r2SCAN+rVV10 + transition-state theory with a kT/h prefactor run on Ge-centred dangling bond with O₂Ge back-bonds near the interface of GeO2 on Ge(001), model #2, 1.1 Å into the amorphous GeO2 from interface 1, total charge 0, reaction: Ge-H + HF → Ge-F + H2 (remark: one path at one site in one model; not checked against measurements) finished: common logarithm of the forward rate coefficient in s⁻¹, with zero-point correction, at 125 °C = -5.3, common logarithm of the forward rate coefficient in s⁻¹, with zero-point correction, at 400 °C = 2.4, decadic logarithm of the ZPVE-corrected rate constant of the reverse reaction in s⁻¹ at 125 °C = -2.2, decadic logarithm of the ZPVE-corrected rate constant of the reverse reaction in s⁻¹ at 400 °C = 4.2
r2SCAN + transition-state theory with a kT/h prefactor run on a Si dangling bond (backed by two Si and one O) near the interface of HfSiO4 on Si(001), 0.6 Å into the Si from interface 2, the lower (001) face of Si against HfSiO4, total charge 0, reaction: Si-H + HF → Si-F + H2 (remark: one path at one site in one model; an end point may not be fully relaxed; more than one step, with one saddle converged; HSE06 and r2SCAN have different tops; not checked against measurements) finished: common logarithm of the forward rate coefficient in s⁻¹, with zero-point correction, at 125 °C = -3.4, common logarithm of the forward rate coefficient in s⁻¹, with zero-point correction, at 400 °C = 3.5, decadic logarithm of the ZPVE-corrected rate constant of the reverse reaction in s⁻¹ at 125 °C = -15.0, decadic logarithm of the ZPVE-corrected rate constant of the reverse reaction in s⁻¹ at 400 °C = -3.4